DFT results

When Hf4Zr8Nb4CN15 in Cm is calculated with optB88-vdW, the DOS within ~0.4 eV of EF is 0.367 states/eV per atom. We ran HSE06 on La2Cu3Ga6 in P-62m and found that its calculated VBM–CBM gap is 0.00 eV.